First-principles data

B3LYP gives Sc<sub>2</sub>InAlN<sub>4</sub> (space group P2/m) a calculated band gap of 3.04 eV.